Computed values

| compound | space group | case | theory | remark | result |
|---|---|---|---|---|---|
| RhCl(PF3) on the (111) surface of rhodium precovered with 6.0 nitrogen atoms per nm² | - | slab area 1.01 × 10⁻¹⁴ cm² per cell | optB88-vdW//rev-vdW-DF2 | the same calculation in rev-vdW-DF2 missed its lab check on clean surfaces; the layer has a lower arrangement that the search missed | energy of formation from Rh(s), HCl(g), HF(g), PH3(g) and H2(g) -3.11 eV; change in adsorption energy relative to the clean surface (positive = weaker binding) 0.32 eV |
| iridium | Fm-3m, no. 225 | freestanding 0.96-nm-thick (100)-oriented thin film, 5 ML, T = 300 K, I ∥ [001] | PBEsol on rescaled r2SCAN geometries | not checked against measurements | conductance per unit width in the ballistic limit 21.6 G₀/nm; area-normalized ballistic conductance 1.74 ×10¹⁵ S/m²; ballistic conductance per unit area normalised by its bulk value 0.847; (σ/τ)/(σ/τ)_bulk at equal constant τ 0.703 |
| 5-layer stack of MoS2 in AbA BcB CaC AbA BaB stacking | - | atomic planes listed from the bottom, A/B/C for anions and a/b/c for cations | r2SCAN+rVV10 | not checked against measurements | valence band maximum at the Γ point with respect to the top-surface vacuum level -5.563 eV; layer-resolved VBM weight (layer 1, numbered bottom to top) 1 %; layer-resolved VBM weight (layer 2, numbered bottom to top) 12 %; layer-resolved VBM weight (layer 3, numbered bottom to top) 35 %; layer-resolved VBM weight (layer 4, numbered bottom to top) 41 %; layer-resolved VBM weight (layer 5, numbered bottom to top) 11 % |
| HfO2:Al (Pca2₁, 6.25% cation-site substitution, 1.56% of O sites vacant for charge balance) | - | (001)-oriented film at -1% epitaxial strain, biaxial, one Hf30Al2O63 special quasirandom structure, uniform switching through the Pbcm phase, oxygen ions passing through the cation planes | GGA-PBEsol | not checked against measurements | energy barrier to polarisation reversal, ΔEb 148.1 meV per formula unit; energy of the polarization-reversed state with respect to the starting state, for a fixed dopant arrangement 12.7 meV per formula unit; switched charge density along c divided by two (Ps) 70.4 μC cm⁻² |